According to GGA-PBEsol, a foreign Co atom on the (111) crystal face of Pt (Fm-3m) (unreconstructed vicinal (332) surface, close-packed B-type steps (triangular microfacet), terrace width 12.8 Å, Co adatom in an fcc hollow site on the terrace, one per 8.3 Å of step length) has a height relative to the unrelaxed terrace of 1.74 Å and a minimum Co-Pt distance of 2.37 Å.